Simulation summary

r²SCAN run on Li2BaGeS4 in I-42m finished: electronic permittivity by r2SCAN = 4.53
r²SCAN run on rhombohedral InTlCl2 in R-3m, #166 finished: electronic permittivity by r2SCAN = 4.75
r²SCAN run on orthorhombic LiCs2PS4 in Imm2, #44 finished: electronic permittivity by r2SCAN = 3.23
r²SCAN run on orthorhombic SnCs2ICl3 in Cmc21, #36 finished: electronic permittivity by r2SCAN = 3.58
r²SCAN run on monoclinic CuSe2Br in P21/c, #14 finished: electronic permittivity by r2SCAN = 8.10
r²SCAN run on hexagonal actinium chloride in P63/m, #176 finished: electronic permittivity by r2SCAN = 3.27
r²SCAN run on trigonal CuYTe2 in P3m1, #156 finished: electronic permittivity by r2SCAN = 10.99
r²SCAN run on orthorhombic LiSiON in Pca21, #29 finished: electronic permittivity by r2SCAN = 3.19
r²SCAN run on BaYIO6 in P312 finished: electronic permittivity by r2SCAN = 3.14
r²SCAN run on orthorhombic NbAc2O4N in Pnma, #62 finished: electronic permittivity by r2SCAN = 4.93
r²SCAN run on orthorhombic lithium thioindate finished: electronic permittivity by r2SCAN = 4.59
r²SCAN run on tetragonal lithium tetraiodoaluminate in I-4, #82 finished: electronic permittivity by r2SCAN = 3.45
r²SCAN run on monoclinic scandium carbodiimide in C2/m, #12 finished: electronic permittivity by r2SCAN = 4.29
r²SCAN run on Li2Mg5Ge2Te8 in P-3m1 finished: electronic permittivity by r2SCAN = 10.59
r²SCAN run on triclinic Zr3Cs2O7 in P-1, #2 finished: electronic permittivity by r2SCAN = 3.41
r²SCAN run on monoclinic CuAgCs2O2 in C2/m, #12 finished: electronic permittivity by r2SCAN = 3.69
r²SCAN run on orthorhombic NaRb2As in Cmcm, #63 finished: electronic permittivity by r2SCAN = 7.01
r²SCAN run on tetragonal copper(I) vanadate in I-42m, #121 finished: electronic permittivity by r2SCAN = 10.19
r²SCAN run on Cs4MoO5 in C2 finished: electronic permittivity by r2SCAN = 3.26
r²SCAN run on xenotime YPO4 in I41/amd finished: electronic permittivity by r2SCAN = 3.12
r²SCAN run on Sr3Ca3P2Cl6 in I213 finished: electronic permittivity by r2SCAN = 3.91
r²SCAN run on tetragonal Hf3GeO8 in I-42m, #121 finished: electronic permittivity by r2SCAN = 4.52
r²SCAN run on orthorhombic TiCuNaS3 in Pnma, #62 finished: electronic permittivity by r2SCAN = 9.54
r²SCAN run on triclinic Sb3AsO6 in P-1, #2 finished: electronic permittivity by r2SCAN = 4.47
r²SCAN run on defect chalcopyrite mercury gallium selenide finished: electronic permittivity by r2SCAN = 7.62
r²SCAN run on monoclinic cadmium thiocyanate in C2/m, #12 finished: electronic permittivity by r2SCAN = 3.32
r²SCAN run on tetragonal MgNa2H4 in I4/mmm, #139 finished: electronic permittivity by r2SCAN = 3.09
r²SCAN run on orthorhombic InLiGeS4 in Imma, #74 finished: electronic permittivity by r2SCAN = 7.54
r²SCAN run on 2H-NbLiSe2 finished: electronic permittivity by r2SCAN = 12.73
r²SCAN run on Sr3Sc2O5I2 in I213 finished: electronic permittivity by r2SCAN = 3.64
r²SCAN run on LiSr4B3N6 in Im-3m finished: electronic permittivity by r2SCAN = 3.91
r²SCAN run on orthorhombic SrNaP in Pnma, #62 finished: electronic permittivity by r2SCAN = 6.71